DFT results

Within r²SCAN-D4//ωB97X-D3(BJ), the gas-phase dissociation ZrH(vinyl)3 → Zr(vinyl)3 + H (remark: not checked against measurements) is found to have a 0 K bond dissociation energy of 2.89 eV.
Within HSE06 ΔSCF, an N atom (bonded to 3 Si at 1.66 to 1.85 Å; 1.7 Å from the defect's centre; 3.6 Å into the amorphous Si3N4 from the interface at the N face (000-1) of GaN) at a Si dangling bond (backed by three N) (charge +1; 4.9 Å into the amorphous Si3N4 from the interface at the N face (000-1) of GaN) in a stack of Si3N4/GaN (polar faces) (remark: atoms' shifts narrowly missed their lab check; one small model of the interface) is found to have a defect-induced shift in the N 1s binding energy of the same atom of 1.22 eV.